DFT results

crystal	case	functional	remark	top of the proposed energy profile, with the gas-phase reactant as the zero of energy [eV]
dissociation of adsorbed HCl into adsorbed Cl and H on the Si-terminated Mo3Si(110) surface precovered with 11.8 N per nm²	periodic surface cell of 1.35 square nanometres	RPBE//rev-vdW-DF2	the layer has a lower arrangement that the search missed; the surface itself rearranges; counts from the reactant's rearranged layer; the top may be too high, as its layer is in a higher form than the reactant's; may include a further rebuilding of the surface; the barrier may be far too high, as the top wasn't joined to the reactant; any barrier to entering the layer is left out; no saddle, as the path falls straight to the products	0.52
reaction Al(C2H5)3* → Al(C2H5)2* + C2H5* on Al-terminated θ-CuAl2(001) precovered with 1.1 iPr-amd per nm²	1.83 nm² cell, iPr-amd: N,N'-diisopropylacetamidinate	optB88-vdW//rev-vdW-DF2	the same calculation in rev-vdW-DF2 missed its lab check on clean surfaces' barriers; no saddle was found on the path	-1.28